Crystal & Symmetry & Case & Theory & Remark & Result \\
\hline
Ta4N5 & I4/m & O migration by the interstitial mechanism, at the highest saddle for diffusion along [001], O next to 1 N, host N displaced off the lattice sites & DFT (r2SCAN) & rough, from a coarse k-mesh & relaxation volume 14.0 Å³ \\
corundum (aluminum(III) oxide) & - & vanadium at an interstitial site, lowest-energy state along the hop path & hybrid DFT (HSE06) & not checked against measurements & relaxation volume (charge +2, Fermi level at the valence band top) 14.0 Å³; relaxation volume (charge +2, Fermi level at the conduction band bottom) 30.4 Å³ \\
zinc-blende indium monophosphide & F-43m & niobium-for-indium substitution, minimum-energy configuration at every charge state & DD-r2SCAN & - & relaxation volume (charge 0) -3.2 Å³; slope of the formation energy with tensile biaxial strain in the (001) plane (charge 0) 13 meV/%; slope of the formation energy with tensile strain under uniaxial stress along [110] (charge 0) 6 meV/% \\
α-quartz GeO2 & P3121 & Hf on Ge's site next to a vacancy of O, in its lowest form at each charge & DFT (r2SCAN) & the pair may not be bound; not checked against measurements & relaxation volume (charge 0) 5.0 Å³; slope of the formation energy with tensile biaxial strain in the (001) plane (charge 0) -15 meV/%; slope of the formation energy with tensile strain under uniaxial stress along [100] (charge 0, minimum over orientations) -29 meV/%; slope of the formation energy with tensile strain under uniaxial stress along [100] (charge 0, maximum over orientations) 20 meV/% \\